Calculated properties

At the r2SCAN level, SnO2:Mn (P42/mnm, 4.17% of the Sn sublattice, [Mn] = 1.1×10²¹ cm⁻³) (regularly spaced neutral dopants, constrained to the pristine r2SCAN cell) (remark: not checked against measurements) shows an average linear lattice expansion if the cell were free to relax of -0.322 %, a c-axis lattice strain upon cell relaxation of -0.379 %, an in-plane lattice strain (⊥ c) on relaxing the cell of -0.294 %, a ratio of linear lattice strain to dopant concentration, ε/N of -2.80 Å3 and a calculated change in E_g due only to the lattice strain from the dopants of 0.114 eV.
According to r2SCAN, the 4H polytype of SiC (P6₃mc) with manganese substituted for 2.78% of its silicon atoms (1.3×10²¹ dopants per cm³) (periodic array of neutral dopants, site beside 4 C (quasi-cubic), at the undoped r2SCAN lattice, site symmetry 3m) (remark: not checked against measurements; another form is close in energy, and other methods may prefer it) has an average linear lattice expansion if the cell were free to relax of 0.134 %, a c-axis lattice strain upon cell relaxation of 0.021 %, an in-plane lattice strain (⊥ c) on relaxing the cell of 0.190 %, a ratio of linear lattice strain to dopant concentration, ε/N of 1.00 Å3 and a calculated change in E_g due only to the lattice strain from the dopants of 0.009 eV.
At the r2SCAN level, GaN (hexagonal, P63mc) with 6.25% Ca occupancy on the Ga site (2.7×10²¹ cm⁻³) (regularly spaced neutral dopants, constrained to the pristine r2SCAN cell) (remark: not checked against measurements) shows an average linear lattice expansion if the cell were free to relax of 1.006 %, a c-axis lattice strain upon cell relaxation of 1.008 %, an in-plane lattice strain (⊥ c) on relaxing the cell of 1.005 %, a ratio of linear lattice strain to dopant concentration, ε/N of 3.66 Å3 and a calculated change in E_g due only to the lattice strain from the dopants of -0.203 eV.
At the r2SCAN level, Pb-doped InGaZnO4 (R3m, 11.1% of Ga sites substituted, 1.4×10²¹ cm⁻³) (crystalline, separate Ga and Zn layers, periodic dopants (q = 0), cell fixed to the undoped r2SCAN lattice) (remark: not checked against measurements) shows an average linear lattice expansion if the cell were free to relax of 0.719 %, a c-axis lattice strain upon cell relaxation of 0.513 %, an in-plane lattice strain (⊥ c) on relaxing the cell of 0.822 %, a ratio of linear lattice strain to dopant concentration, ε/N of 5.27 Å3 and a calculated change in E_g due only to the lattice strain from the dopants of -0.078 eV.
At the r2SCAN level, I-doped ZnSe (F-43m, 3.4×10²⁰ cm⁻³, 1.56% of Se sites substituted) (regularly spaced neutral dopants, constrained to the pristine r2SCAN cell) (remark: not checked against measurements) shows an average linear lattice expansion if the cell were free to relax of 0.315 %, a ratio of linear lattice strain to dopant concentration, ε/N of 9.16 Å3 and a calculated change in E_g due only to the lattice strain from the dopants of -0.041 eV.
At the r2SCAN level, Zn-doped SiGe (F-43m, 7.3×10²⁰ cm⁻³, 3.12% of Si sites substituted) (long-range-ordered alloy, regularly spaced neutral dopants, constrained to the pristine r2SCAN cell) (remark: not checked against measurements) shows an average linear lattice expansion if the cell were free to relax of 0.042 %, a ratio of linear lattice strain to dopant concentration, ε/N of 0.57 Å3 and a calculated change in E_g due only to the lattice strain from the dopants of 0.002 eV.
At the r2SCAN+rVV10 level, titanium-doped 2H-WSe2 (P63/mmc) at a doping level of 6.7×10²⁰ atoms/cm³ (4.17% W-site substitution) (regular array of neutral impurities in a bulk layered crystal clamped at its undoped r2SCAN+rVV10 lattice) (remark: not checked against measurements; rough, as the carriers share unlike valleys) shows an average linear lattice expansion if the cell were free to relax of 0.002 %, a c-axis lattice strain upon cell relaxation of -0.724 %, an in-plane lattice strain (⊥ c) on relaxing the cell of 0.365 %, a ratio of linear lattice strain to dopant concentration, ε/N of 0.03 Å3 and a calculated change in E_g due only to the lattice strain from the dopants of -0.038 eV.
According to r2SCAN, Cd-doped Si (Fd-3m, 7.7×10²⁰ cm⁻³, 1.56 at.% substitutional Cd) (regularly spaced neutral dopants, constrained to the pristine r2SCAN cell) has an average linear lattice expansion if the cell were free to relax of 0.252 % and a ratio of linear lattice strain to dopant concentration, ε/N of 3.26 Å3.
At the r2SCAN level, B-doped GaAs (F-43m, 6.9×10²⁰ cm⁻³, 3.12% of Ga sites substituted) (regularly spaced neutral dopants, constrained to the pristine r2SCAN cell) shows an average linear lattice expansion if the cell were free to relax of -0.481 % and a ratio of linear lattice strain to dopant concentration, ε/N of -7.00 Å3.
According to r2SCAN, Sc-doped GaAs (F-43m, 6.9×10²⁰ cm⁻³, 3.12% of Ga sites substituted) (regularly spaced neutral dopants, constrained to the pristine r2SCAN cell) has an average linear lattice expansion if the cell were free to relax of 0.284 % and a ratio of linear lattice strain to dopant concentration, ε/N of 4.13 Å3.
At the r2SCAN+rVV10 level, substitutionally doped 2H-WSe2 (P63/mmc, Br on Se, site fraction 6.25%, N_Br = 2.0×10²¹ cm⁻³) (regular array of neutral impurities in a bulk layered crystal clamped at its undoped r2SCAN+rVV10 lattice) (remark: not checked against measurements; rough, as the carriers share unlike valleys) shows an average linear lattice expansion if the cell were free to relax of -0.021 %, a c-axis lattice strain upon cell relaxation of 0.057 %, an in-plane lattice strain (⊥ c) on relaxing the cell of -0.059 %, a ratio of linear lattice strain to dopant concentration, ε/N of -0.10 Å3 and a calculated change in E_g due only to the lattice strain from the dopants of 0.003 eV.
According to r2SCAN, ZnSe (F-43m) at 6.25% Br occupancy of the Se site (1.4×10²¹ Br atoms per cm³) (regularly spaced neutral dopants, constrained to the pristine r2SCAN cell) (remark: not checked against measurements; rough, as the carriers share unlike valleys) has an average linear lattice expansion if the cell were free to relax of 0.771 %, a ratio of linear lattice strain to dopant concentration, ε/N of 5.61 Å3 and a calculated change in E_g due only to the lattice strain from the dopants of -0.099 eV.
According to r2SCAN, O-doped AlP (F-43m, 3.8×10²⁰ cm⁻³, 1.56% of P sites substituted) (r2SCAN cell size and shape kept as before doping, periodically spaced neutral dopants, local point group 3m) (remark: not checked against measurements) has an average linear lattice expansion if the cell were free to relax of -0.205 %, a ratio of linear lattice strain to dopant concentration, ε/N of -5.40 Å3 and a calculated change in E_g due only to the lattice strain from the dopants of -0.011 eV.